Calculated properties

According to RPBE//r2SCAN+rVV10, the reaction WF6 → WF5* + F* (dissociative adsorption) on uncovered Ti(0001) surface (cell cross-section 1.19 nm² parallel to the surface) (remark: not checked against measurements; its electronic state is in doubt; may bind too weakly, as it quenches the slab's magnetism in r2SCAN+rVV10; r2SCAN+rVV10's magnetism here may be an artefact) has a binding energy before reaction (negative if bound) of -1.46 eV.

According to HSE06-D3(BJ)//r2SCAN+rVV10 with a ωB97M-V cluster correction, the reaction Ta-N-H* + TaCl5 → Ta-N-TaCl4* + HCl (next cycle's ligand exchange; following N-H* + TaCl5 → N-TaCl4* + HCl and then N-TaCl4* + NH3 → N-TaCl3(NH2)* + HCl and then N-TaCl3(NH2)* + NH3 → N-TaCl2(NH2)2* + HCl and then N-TaCl2(NH2)2* + NH3 → N-TaCl(NH2)3* + HCl and then N-TaCl(NH2)3* + NH3 → N-Ta(NH2)4* + HCl; the grafted Ta is bonded to one NH of the surface) on β-Si3N4(0001) surface with 6.0 NH2/nm² and 6.0 NH/nm² (calculated in a cell of 1.50 square nanometers) (remark: not checked against measurements) has an initial-state adsorption energy ΔE_ads (negative if energetically favourable) of -2.26 eV, a ΔE_rxn (separated reactants → separated products) of -1.27 eV, an energy change on going from infinitely separated reactants to surface-bound products, before any desorb of -1.67 eV and a desorption energy of the gaseous byproduct of 0.39 eV.

According to HSE06-D3(BJ)//r2SCAN+rVV10 with a ωB97M-V cluster correction, the reaction O-H* + Ge(OEt)4 → O-Ge(OEt)3* + EtOH (first ligand exchange) on α-cristobalite SiO2(101) with 4.9 single silanols per nm² (1.63 nm² cell) (remark: not checked against measurements) has an initial-state adsorption energy ΔE_ads (negative if energetically favourable) of -1.38 eV and a ΔE_rxn (separated reactants → separated products) of -0.97 eV.

At the rev-vdW-DF2//r2SCAN+rVV10 level, the etch step (*Si)(*SiF)2SiF + HCl(g) → (*Si)(*SiF)SiClF + *SiHF (HCl breaking the Si-Si chain bond) on Si(110), with one F on each top Si atom (1.25 nm² cell) (remark: not checked against measurements) shows a binding energy of the reactant to the surface (negative if bound) of -0.20 eV and a reaction energy from separated reactants to product of 0.21 eV.

At the r2SCAN+rVV10 level, the ligand transfer F* + AlCl3 → Cl* + AlFCl2, which hands Cl to a top In atom (originally bonded to 6 F) on InF3(01-12) surface (simulation cell with a 1.17 nm² cross-section parallel to the surface) (remark: not checked against measurements) shows an initial-state adsorption energy E_ads (negative values indicate binding) of -2.53 eV, a ΔE_rxn (separated reactants → separated products) of -0.55 eV, an E(adsorbed products) − E(separated reactants) of -2.04 eV and a desorption energy of the product molecule of 1.49 eV.

According to RPBE//r2SCAN+rVV10, the reaction O-H* + SnI4 → O-SnI3* + HI (first ligand exchange) on bixbyite-structure In2O3(111) surface hydroxylated with 3.4 bridge-bonded OH per nm² (cell cross-section 1.78 nm² parallel to the surface) (remark: not checked against measurements) has a binding energy before reaction (negative if bound) of 0.37 eV, a ΔE_rxn from the separated reactants to the separated products of 1.24 eV, a reaction energy from separated reactants to separated products, best site found of 0.86 eV, a reaction energy excluding product desorption (separated reactants to adsorbed products) of 1.47 eV and a desorption energy E_des (gaseous product) of -0.23 eV.

At the ωB97M-V//r2SCAN+rVV10 level, the reaction O-H* + Y(MeCp)3 → O-Y(MeCp)2* + MeCpH (first ligand exchange) on hydroxylated bixbyite Y2O3(111), with 3.1 bridging OH per nm² (1.94 nm² cell) (remark: not checked against measurements) shows a binding energy before reaction (negative if bound) of -1.68 eV, a ΔE_rxn from the separated reactants to the separated products of -0.12 eV, a reaction energy from separated reactants to separated products, best site found of -0.98 eV, a reaction energy excluding product desorption (separated reactants to adsorbed products) of -1.11 eV and a desorption energy E_des (gaseous product) of 1.00 eV.

According to RPBE//r2SCAN+rVV10, the ligand transfer F* + SiCl3(CH3) → Cl* + SiFCl2(CH3), which hands Cl to a top Zr atom (originally bonded to 6 F) on β-ZrF4(100) (1.54 nm² cell) (remark: not checked against measurements) has an initial-state adsorption energy E_ads (negative values indicate binding) of 0.56 eV, a ΔE_rxn (separated reactants → separated products) of -0.07 eV, an E(adsorbed products) − E(separated reactants) of 0.70 eV and a desorption energy of the product molecule of -0.77 eV.

At the rev-vdW-DF2//r2SCAN+rVV10 level, the reaction O-H* + Ti(OMe)4 → O-Ti(OMe)3* + MeOH (first ligand exchange) on hydroxylated anatase TiO2(001) with 4.7×10¹⁴ cm⁻² terminal OH groups (cell cross-section 1.28 nm² parallel to the surface) (remark: not checked against measurements) shows a binding energy before reaction (negative if bound) of -1.76 eV, a ΔE_rxn from the separated reactants to the separated products of -0.88 eV, a reaction energy from separated reactants to separated products, best site found of -1.15 eV, a reaction energy excluding product desorption (separated reactants to adsorbed products) of -1.16 eV and a desorption energy E_des (gaseous product) of 0.28 eV.

At the RPBE//r2SCAN+rVV10 level, the etch step XeF2(g) → 2 F (each on 1 In) + Xe (near the surface, with no covalent bond to it) (XeF2 breaking its Xe-F bond) on InP (110) surface, no adsorbates (simulation cell with a 1.47 nm² cross-section parallel to the surface) (remark: not checked against measurements) shows an initial-state adsorption energy E_ads (negative values indicate binding) of -0.15 eV and a reaction energy from the separated reactants to the product of -2.95 eV.

According to r2SCAN+rVV10, the etch step (*Ge)SiBr3 + HF(g) → *GeH + SiBr3F(g) (HF breaking the last Si-Ge back bond) on hydrogen-terminated germanium (111) with one Ge-H bond per top-layer atom (computational cell spanning 1.25 nm² in the surface plane) (remark: not checked against measurements) has a binding energy of the reactant to the surface (negative if bound) of -0.24 eV, a ΔE (separated reactants → separated products) of -0.74 eV, a final-state energy relative to the separated reactants (products still adsorbed) of -1.01 eV and a desorption energy E_des of the volatile product of 0.27 eV.

At the HSE06-D3(BJ)//r2SCAN+rVV10 level, the ligand transfer F* + B(OCH3)3 → OCH3* + BF(OCH3)2, which hands OCH3 to a top Ga atom (originally bonded to 3 F and 2 O) on (010) surface of fluorinated β-Ga2O3, 11.6 F atoms/nm² (simulation cell with a 1.37 nm² cross-section parallel to the surface) (remark: not checked against measurements; the surface is metastable, as it has a lower form) shows an initial-state adsorption energy E_ads (negative values indicate binding) of -1.85 eV, a ΔE_rxn (separated reactants → separated products) of -0.20 eV, an E(adsorbed products) − E(separated reactants) of -0.38 eV, a desorption energy of the product molecule of 0.19 eV and a ΔE_rxn (separated reactants → separated products, lowest-energy surface configuration found) of -0.37 eV.

According to r2SCAN+rVV10, the etch step *AlBr + HBr(g) → *AlBr-Br + H (on 1 O), where Br is shared with Al (HBr splitting its H-Br bond; once the site has reacted with 1 HBr) on bare α-Al2O3(1-102) slab (computational cell spanning 1.22 nm² in the surface plane) (remark: not checked against measurements) has a binding energy of the reactant to the surface (negative if bound) of -0.68 eV and a reaction energy from separated reactants to product of -0.59 eV.

At the rev-vdW-DF2//r2SCAN+rVV10 level, the etch step (*C)2(*CH)CH + H2O(g) → (*C)(*CH)CH(OH) + *CH (H2O breaking the C-C back bond) on diamond(100)-(2×1):H, one H per dimer carbon atom (computational cell spanning 1.01 nm² in the surface plane) (remark: not checked against measurements) shows a binding energy of the reactant to the surface (negative if bound) of -0.11 eV and a reaction energy from separated reactants to product of 3.50 eV.

According to HSE06-D3(BJ)//r2SCAN+rVV10, the etch step (*Si)SiCl3 + H(g) → *Si• + SiHCl3(g) (H• breaking the last Si-Si back bond; once the site has reacted with 2 Cl2) on Si0.5Ge0.5(100)-(2×1) slab with every dimer atom bonded to a single Cl (initial bond lengths of one Si at the site: Si–Cl 2.05, 2.06 and 2.06 Å, Si–Si 2.46 Å, 1.22 nm² surface cell) (remark: not checked against measurements; includes the strain of a crowded layer; one random arrangement of the alloy) has an initial-state adsorption energy E_ads (negative values indicate binding) of -0.02 eV, a ΔE_rxn (separated reactants → separated products) of -3.00 eV, an E(adsorbed products) − E(separated reactants) of -3.39 eV and a desorption energy of the product molecule of 0.39 eV.

At the r2SCAN+rVV10 level, the ligand transfer F* + Hhfac → hfac* + HF, which hands hfac to a top Sn atom (originally bonded to 5 O and 1 F) on fluorinated rutile SnO2(110), with 9.3 F per nm² (1.29 nm² cell) (remark: not checked against measurements; sensitive to the slab's thickness) shows an initial-state adsorption energy E_ads (negative values indicate binding) of -0.70 eV, an E(adsorbed products) − E(separated reactants) of 0.00 eV and a ΔE_rxn (separated reactants → separated products, lowest-energy surface configuration found) of 0.27 eV.

According to HSE06-D3(BJ)//r2SCAN+rVV10, the reaction O-Zr(NEtMe)3* + H2O → O-Zr(NEtMe)2(OH)* + HNEtMe (co-reactant's ligand exchange; following O-H* + Zr(NEtMe)4 → O-Zr(NEtMe)3* + HNEtMe; the grafted Zr is bonded to one O and one OH of the surface) on hydroxyl-terminated hexagonal La2O3(0001) with a surface OH density of 10.0 nm⁻² (cell cross-section 1.20 nm² parallel to the surface) (remark: not checked against measurements) has a binding energy before reaction (negative if bound) of -0.85 eV, a ΔE_rxn from the separated reactants to the separated products of -0.12 eV, a reaction energy excluding product desorption (separated reactants to adsorbed products) of -1.34 eV and a desorption energy E_des (gaseous product) of 1.22 eV.

At the r2SCAN+rVV10 level, the reaction O-H* + SiH3(NiPr2) → O-SiH3* + HNiPr2 (first ligand exchange) on hydroxylated m-ZrO2(001) (7.5 bridging OH nm⁻²) (calculated in a cell of 1.07 square nanometers) (remark: not checked against measurements; other bonds change too) shows an initial-state adsorption energy ΔE_ads (negative if energetically favourable) of -0.98 eV, a ΔE_rxn (separated reactants → separated products) of -0.78 eV, an energy change on going from infinitely separated reactants to surface-bound products, before any desorb of -1.56 eV and a desorption energy of the gaseous byproduct of 0.78 eV.

According to HSE06-D3(BJ)//r2SCAN+rVV10, the reaction H2O(g) → OH* + H* (dissociative adsorption) at two atoms of one trimer (bare As and bare As) on clean GaAs(111)B-(2×2) surface (cell cross-section 1.66 nm² parallel to the surface) (remark: not checked against measurements) has a binding energy before reaction (negative if bound) of -0.27 eV.

At the RPBE//r2SCAN+rVV10 level, the reaction AlCl3 → AlCl2* + Cl* (dissociative adsorption) on bare monoclinic-phase HfO2(-111) (calculated in a cell of 1.31 square nanometers) (remark: not checked against measurements) shows an initial-state adsorption energy ΔE_ads (negative if energetically favourable) of -2.03 eV and a reaction energy relative to the separated reactants of -1.57 eV.

According to ωB97M-V//r2SCAN+rVV10, the reaction AsH3(g) → AsH2* + H* (dissociative adsorption; AsH2 goes to the Ga atom and H to the N atom) at two bonded surface atoms (bare Ga and bare N) on bare GaAs(110) (cell cross-section 1.35 nm² parallel to the surface) (remark: not checked against measurements) has a binding energy before reaction (negative if bound) of -0.68 eV and a reaction energy relative to the separated reactants of -1.87 eV.

At the ωB97M-V//r2SCAN+rVV10 level, the reaction WF6 → WF5* + F* (dissociative adsorption) on bare GaN(10-10) facet (cell cross-section 0.99 nm² parallel to the surface) (remark: not checked against measurements) shows a binding energy before reaction (negative if bound) of -2.65 eV and a reaction energy relative to the separated reactants of -2.52 eV.

According to r2SCAN+rVV10, the reaction O-H* + Zn(iPr)2 → O-Zn(iPr)* + C3H8 (first ligand exchange) on hydroxylated (0001) surface of wurtzite-type ZnO, bearing 5.6 bridging OH groups per square nanometre (cell cross-section 1.08 nm² parallel to the surface) (remark: not checked against measurements; the polar slab has an unscreened field) has a binding energy before reaction (negative if bound) of -1.35 eV, a ΔE_rxn from the separated reactants to the separated products of -1.73 eV, a reaction energy excluding product desorption (separated reactants to adsorbed products) of -2.18 eV and a desorption energy E_des (gaseous product) of 0.45 eV.

At the HSE06-D3(BJ)//r2SCAN+rVV10 level, the reaction NH3(g) + H* → NH2* + H2(g) (exchange with a surface group; the molecule's H atom bonds to the surface group's H atom, and the rest of the molecule stays on the surface) at a surface In atom on InN(0001):H (three out of four top-layer atoms carry H, 1.30 nm² simulation cell) (remark: not checked against measurements) shows a binding energy before reaction (negative if bound) of -1.64 eV, a ΔE_rxn from the separated reactants to the separated products of -0.40 eV, a reaction energy excluding product desorption (separated reactants to adsorbed products) of -0.49 eV and a desorption energy E_des (gaseous product) of 0.09 eV.

At the HSE06-D3(BJ)//r2SCAN+rVV10 level, the ligand transfer Cl* + HI → I* + HCl, which hands I to a top Mg atom (originally bonded to 5 Cl) on MgCl2(10-14) surface (simulation cell with a 1.56 nm² cross-section parallel to the surface) (remark: not checked against measurements) shows an initial-state adsorption energy E_ads (negative values indicate binding) of -0.39 eV, a ΔE_rxn (separated reactants → separated products) of -0.03 eV and an E(adsorbed products) − E(separated reactants) of 0.20 eV.

At the RPBE//r2SCAN+rVV10 level, the reaction CCl4(g) → CCl3* + Cl* (dissociative adsorption; CCl3 goes to the As atom and Cl to the In atom) at a threefold atom at the trench's edge and the dimer atom that it bears (bare In and bare As) on clean InAs(001)-(2×4)β2 (cell cross-section 2.96 nm² parallel to the surface) (remark: not checked against measurements) shows a binding energy before reaction (negative if bound) of 0.26 eV and a reaction energy relative to the separated reactants of -1.12 eV.

At the rev-vdW-DF2//r2SCAN+rVV10 level, the reaction NH2* + N2H4 → NHNH2* + NH3 (surface group's replacement) on amorphous Si2N2O with 1.7 NH2, 3.4 OH and 3.4 NH per nm² (calculated in a cell of 1.18 square nanometers) (remark: not checked against measurements; one patch of a glass that a learned potential made) shows an initial-state adsorption energy ΔE_ads (negative if energetically favourable) of -0.92 eV and an overall reaction energy at the most favourable site found (isolated reactants → isolated products) of -0.37 eV.

At the HSE06-D3(BJ)//r2SCAN+rVV10 level, the reaction BH3(g) + H* → BH2* + H2(g) (exchange with a surface group; the two bonds swap partners) at a surface Sn atom next to Ge on H-covered Ge(001)-2×1 (2.56 nm² cell) (remark: not checked against measurements) shows a binding energy before reaction (negative if bound) of -1.05 eV, a ΔE_rxn from the separated reactants to the separated products of 0.01 eV, a reaction energy excluding product desorption (separated reactants to adsorbed products) of -0.01 eV and a desorption energy E_des (gaseous product) of 0.02 eV.

According to HSE06-D3(BJ)//r2SCAN+rVV10, the ligand transfer F* + Hhfac → hfac* + HF, which hands hfac to the added Ga atom (originally bonded to 6 F) on GaF3(01-12) with one added GaF3 unit (simulation cell with a 2.01 nm² cross-section parallel to the surface) (remark: not checked against measurements) has an initial-state adsorption energy E_ads (negative values indicate binding) of -0.68 eV and a ΔE_rxn (separated reactants → separated products, lowest-energy surface configuration found) of -0.49 eV.

According to rev-vdW-DF2//r2SCAN+rVV10, the reaction NH3(g) + H* → NH2* + H2(g) (exchange with a surface group; the two bonds swap partners) at a surface Si atom on 4H-SiC(11-20) surface covered with H atoms (calculated in a cell of 1.07 square nanometers) (remark: not checked against measurements) has an initial-state adsorption energy ΔE_ads (negative if energetically favourable) of -0.18 eV, a ΔE_rxn (separated reactants → separated products) of -0.38 eV, an energy change on going from infinitely separated reactants to surface-bound products, before any desorb of -0.44 eV and a desorption energy of the gaseous byproduct of 0.06 eV.

At the HSE06-D3(BJ)//r2SCAN+rVV10 level, the reaction AsH3(g) + CH3* → AsH2* + CH4(g) (exchange with a surface group; the molecule's H atom bonds to the surface group's C atom, and the rest of the molecule stays on the surface) at a surface Ga atom on GaSb (110) surface, otherwise clean (H on an adjacent Sb, 1.58 nm² surface cell) (remark: not checked against measurements) shows a binding energy before reaction (negative if bound) of -0.90 eV, a ΔE_rxn from the separated reactants to the separated products of -1.07 eV, a reaction energy excluding product desorption (separated reactants to adsorbed products) of -1.33 eV and a desorption energy E_des (gaseous product) of 0.26 eV.

At the ωB97M-V//r2SCAN+rVV10 level, the ligand transfer F* + AlCl(CH3)2 → Cl* + AlF(CH3)2, which hands Cl to a top Hf atom (originally bonded to 6 F) on glassy HfOF2 (simulation cell with a 1.39 nm² cross-section parallel to the surface) (remark: not checked against measurements; one site of one small amorphous model) shows an initial-state adsorption energy E_ads (negative values indicate binding) of -2.02 eV, a ΔE_rxn (separated reactants → separated products) of 0.04 eV, an E(adsorbed products) − E(separated reactants) of -2.15 eV and a desorption energy of the product molecule of 2.19 eV.